Simulation summary

HSE12s gives TaIr₃ (0001) [R3̄m] (11.1 Å thick film) (remark: doubtful: it includes the strain energy of another functional's geometry) a surface energy γ of 3.1 J m⁻².